Task: estimate the DFT (PBEsol) result for ordered In0.2Al0.8Sb0.4P0.6 in Cm (remark: doubtful).
Answer: reciprocal of the direction-averaged inverse hole effective mass 0.360 m_e

Q: What does DFT (PBEsol) give for GeSSe in Cc (remark: doubtful)?
A: The reciprocal of the direction-averaged inverse hole effective mass is 0.491 m_e.